Simulation summary

compound & space group & case & theory & remark & result \\
\hline
ZrCl4 adsorbed on Si-terminated ZrSi2(021) (axes c < a < b) & - & - & optB88-vdW//rev-vdW-DF2 & the same calculation in rev-vdW-DF2 missed its lab check & energy of adsorption (negative = exothermic) -1.61 eV; reaction energy of formation from solid zirconium, gaseous HCl and gaseous H$_{2}$ -7.40 eV \\
monoclinic HfO$_{2}$ & P2$_{1}$/c, #14 & nearest-neighbor F$_{\mathrm{O}}$–V$_{\mathrm{O}}$ pair, charge -2, spin 1/2, on the O site with 4 Hf at a mean 2.20 Å and the O site with 3 Hf at a mean 2.08 Å, about C1 symmetry, nucleus: F with 3 Hf at 2.11 to 2.25 Å, part of the defect, 3.77 Å from the atom with the most spin & HSE & - & atomic spin population (Voronoi partitioning) 0.000 electrons \\
breakdown of CHCHCHCHC already adsorbed on iridium (111) into CHCHCHC* and CH* & - & - & harmonic transition-state theory on optB88-vdW//rev-vdW-DF2 & the same calculation in rev-vdW-DF2 missed its lab check on barriers & log10 k$_{fwd}$ (s⁻¹) at 200 °C 2.1; log10 k$_{fwd}$ (s⁻¹) at 300 °C 4.1; log10 k$_{fwd}$ (s⁻¹) at 400 °C 5.5; log10(k$_{rev}$/s⁻¹) at 300 °C, per site at unit coverages 3.4 \\
aqueous oxidation of the Si-H bond of Si(SiH3)(PH2)(OH)-H (a cluster model of silicon with phosphorus) by H2O2 & - & stepwise oxidation mechanism, 3 additional explicit waters, etchant concentration 1 mol/L & DLPNO-CCSD(T)/CBS//B3LYP-D4 plus ωB97M-V/SMD solvation & this method missed its lab check & overall free-energy barrier ΔG‡ (25 °C, largest climb from the reactants or any earlier minimum) 119.3 kJ/mol; log₁₀(k$_{TST}$/s⁻¹) per bond (25 °C, [etchant] = 1 M) -8.1 \\